Calculated properties

cubic GaN doped with magnesium to a concentration of 10^16 cm⁻³ and grown at 800 °C, anion share 1 and a hydrogen pressure of 10^0 bar
functional: VASP (PBEsol with hybrid band edges)
remark: hydrogen from H2 or its compound with the anion, whichever gives it the lower chemical potential
acceptor level: 0.127 eV